DFT results

We ran DFT-PBE on BiO₆Sc₃ (R32, No. 155) (38% unlike-species pairs, R3 ordering) (remark: doubtful) and found that its mean electron mass is 1.93 electron masses.
We ran GLLB-SC on tetragonal ZrOS (P4/nmm) (-3.6% biaxial strain in the (110) plane, other dimensions held) and found that its mean electron mass is 0.38 electron masses.
We ran DFT-PBE on AlO₃Sc (I4/mcm, No. 140) and found that its mean electron mass is 1.24 electron masses.
We ran rVV10 on S₈Sn₃Zr (P3̄m1, No. 164) and found that its mean electron mass is 0.54 electron masses.
We ran PBE+D3(BJ) on B₂I₈Zn (P3̄m1, No. 164) and found that its mean electron mass is 0.60 electron masses.
When O₆Sn₂TiZr (Pmm2, No. 25) (+3% uniaxial deformation along [001]) is calculated with DFT (LDA), the mean electron mass is 0.34 electron masses.
When HfO₆Pb₂Zr (R3m, No. 160) is calculated with WC, the mean electron mass is 0.35 electron masses.
We ran DFT-PBEsol on CdLi₄MgO₄ (C2/m, No. 12) and found that its mean electron mass is 0.46 electron masses.
When S₆Sn₂Ti (P3̄m1, No. 164) is calculated with PBE+D3(BJ), the mean electron mass is 0.95 electron masses.
We ran DFT-PBEsol on AlAsInP (Pmm2, No. 25) (strained +1.5% in shear between [100] and [001]) (remark: doubtful) and found that its mean electron mass is 0.10 electron masses.
When F₂I₂KY (R3m, No. 160) is calculated with PBE+D3(BJ) (remark: doubtful), the mean electron mass is 3.68 electron masses.
When Al₄S₂SeTe (P3m1, No. 156) is calculated with DFT (LDA), the mean electron mass is 0.64 electron masses.